Relaxed structures from a DFT study of the aqueous cleavage of the Zn-O bond of Zn(OH)(H2O)2-OIn(OH)2(H2O) (a cluster model of an oxide of In, Ga, Zn or Sn, such as IGZO or ITO) by H2O2 (keeping its O-O bond); 3 further explicit waters

They can include metastable forms and fragments. Learned potentials proposed many of the starting structures.

An intermediate (17 H, 1 In, 12 O and 1 Zn atoms, singlet), relaxed in B3LYP-D4 in a continuum of water:
31
pbc="F F F"
O -1.058 -2.224 1.764
In -0.316 -0.412 0.969
O 0.779 1.519 0.454
O 1.713 -1.399 0.531
O -0.743 -0.78 -1.125
Zn -0.425 0.657 -2.451
O -1.966 0.418 -3.843
O 0.635 0.029 3.021
O 1.317 0.487 -3.269
O -0.777 2.339 -1.463
O -2.159 2.315 -0.972
O -1.944 0.896 1.265
O -0.138 -2.228 4.213
O 2.766 0.41 -1.112
H 0.379 -0.713 3.639
H 1.612 1.303 -0.026
H 2.228 -0.812 -0.093
H 3.709 0.545 -1.284
H -1.883 0.977 -4.634
H -0.779 -2.97 1.213
H 0.287 0.845 3.414
H 2.282 0.453 -2.008
H 1.522 1.245 -3.835
H -0.364 -1.625 -1.409
H -2.098 1.773 -0.125
H -2.751 0.384 1.425
H -0.881 -2.173 4.833
H 0.19 1.969 -0.243
H -0.553 -2.353 3.301
H -2.844 0.621 -3.477
H 2.263 -1.496 1.325

An intermediate (17 H, 1 In, 12 O and 1 Zn atoms, singlet), relaxed in B3LYP-D4 in a continuum of water:
31
pbc="F F F"
O -2.548 0.845 0.317
In -0.812 2.12 0.147
O 1.349 -2.83 1.089
O -0.302 1.779 2.212
O -0.09 0.485 -1.098
Zn 0.57 -1.158 -0.042
O -0.069 -2.594 -1.487
O -1.688 3.859 -0.583
O -1.262 -1.274 0.992
O 1.447 0.088 1.585
O 2.515 0.934 1.083
O 1.237 2.805 -0.073
O -1.698 -0.848 -2.749
O 2.545 -0.9 -0.879
H -3.141 1.174 1.008
H 1.699 -2.536 1.946
H -1.045 1.354 2.668
H 2.859 -0.184 -0.273
H -0.721 -2.117 -2.066
H -2.65 3.74 -0.602
H -2.601 -0.851 -2.396
H -1.763 -2.071 0.765
H -1.862 -0.472 0.751
H 0.647 0.814 -1.634
H 2.018 1.724 0.601
H 1.372 3.634 0.409
H -1.189 -0.223 -2.159
H 0.73 0.766 1.958
H 0.685 -3.506 1.305
H 0.638 -2.899 -2.077
H 3.132 -1.656 -0.719

An intermediate (17 H, 1 In, 12 O and 1 Zn atoms, singlet), relaxed in B3LYP-D4 in a continuum of water:
31
pbc="F F F"
O -2.54 -0.031 1.843
In -2.32 -0.153 -0.286
O -4.141 -1.048 -0.692
O -1.842 1.891 -0.48
O -0.494 -1.21 -0.055
Zn 1.092 -0.258 0.847
O 2.109 0.102 -0.851
O 2.768 0.539 2.072
O -0.083 -0.144 2.596
O 0.485 1.961 0.573
O 1.347 2.504 -0.456
O -1.849 -0.227 -2.587
O 1.944 -2.189 1.432
O 0.765 -0.368 -3.039
H 0.104 0.65 3.119
H -4.236 -1.179 -1.647
H -2.43 2.42 0.079
H 1.063 0.276 -3.697
H 1.793 1.639 -0.761
H 2.553 0.605 3.016
H 2.989 1.445 1.803
H -1.081 -0.101 2.358
H -3.06 -0.775 2.181
H -0.192 -1.549 -0.91
H -0.861 -0.264 -2.768
H -2.218 -1.025 -2.998
H 2.89 -2.274 1.229
H -0.45 1.981 0.138
H 1.518 -2.922 0.959
H 3.053 -0.101 -0.805
H 1.326 -0.194 -2.214

The products' complex (17 H, 1 In, 12 O and 1 Zn atoms, singlet), relaxed in B3LYP-D4 in a continuum of water:
31
pbc="F F F"
O -2.685 -0.409 0.813
In -2.206 1.422 -0.162
O -3.935 2.56 0.033
O -1.106 1.915 1.811
O -2.114 0.321 -1.998
Zn 1.152 -0.97 0.053
O 0.254 -0.653 -1.826
O 1.697 -2.931 -0.741
O -0.549 -1.812 0.919
O 1.037 0.802 1.055
O 1.588 1.881 0.234
O -0.627 2.64 -0.889
O 2.436 -1.705 1.705
O 2.944 -0.079 -0.91
H -2.964 -0.243 1.726
H -3.75 3.473 -0.234
H -1.508 1.453 2.563
H 2.678 0.835 -0.628
H -0.702 -0.282 -1.902
H 2.617 -3.189 -0.566
H 1.604 -2.96 -1.707
H -0.764 -2.677 0.54
H -1.416 -1.255 0.877
H -2.758 -0.403 -1.981
H 0.765 2.2 -0.276
H -0.596 2.553 -1.853
H 2.457 -1.039 2.411
H -0.211 1.431 1.615
H 2.105 -2.512 2.13
H 0.801 -0.091 -2.394
H 3.758 -0.278 -0.422

The products' complex (17 H, 1 In, 12 O and 1 Zn atoms, singlet), relaxed in B3LYP-D4 in a continuum of water:
31
pbc="F F F"
O 2.429 -1.585 -0.84
In -0.6 0.851 -0.375
O 2.262 -4.703 0.232
O -0.411 2.551 -1.621
O -0.828 -0.683 -1.822
Zn 1.346 -3.033 0.153
O -0.614 4.531 0.085
O -1.35 -0.662 1.089
O -0.215 -3.043 -1.165
O 0.596 -2.108 1.744
O 1.552 -1.152 2.296
O 1.425 0.518 0.215
O -0.88 2.253 1.454
O -2.883 1.353 -0.512
H 3.381 -1.628 -0.665
H 2.424 -4.956 1.152
H -0.156 2.141 2.091
H -0.483 -2.073 -1.441
H -1.438 5.014 -0.078
H -0.566 -1.288 1.391
H -1.702 -0.254 1.895
H -1.017 -3.463 -0.819
H -3.439 0.685 -0.077
H -0.362 -0.449 -2.638
H 1.557 -0.434 1.599
H 1.943 1.336 0.207
H -3.19 1.379 -1.433
H 0.445 2.527 -2.075
H -0.805 3.189 1.114
H -0.53 3.869 -0.672
H 2.108 -0.681 -0.482

The reactants' complex (17 H, 1 In, 12 O and 1 Zn atoms, singlet), relaxed in B3LYP-D4 in a continuum of water:
31
pbc="F F F"
O -1.315 -1.255 -0.035
In 0.211 -0.377 -1.28
O -0.358 -1.723 -3.121
O 1.592 -1.905 -0.782
O 1.016 1.014 0.174
Zn -0.225 1.712 1.578
O -1.252 2.754 -0.051
O -0.056 3.242 2.731
O -1.111 1.079 -2.055
O -0.123 -2.864 1.642
O 1.136 -2.155 1.735
O 1.847 0.38 -2.814
O -1.925 0.495 1.735
O 0.68 0.205 3.025
H -2.041 -1.634 -0.553
H -0.236 -2.671 -2.942
H 1.421 -2.068 0.75
H 2.493 -1.638 -1.018
H -1.249 2.148 -0.865
H 0.315 2.977 3.585
H -1.288 -1.629 -3.389
H -0.723 1.51 -2.831
H 1.536 0.496 3.375
H -0.656 -2.279 1.008
H -2.184 2.928 0.147
H 1.956 1.345 -2.794
H 1.628 0.168 -3.737
H -1.943 0.036 2.589
H -1.779 -0.235 1.035
H 0.867 -0.648 2.551
H 1.769 0.591 0.611
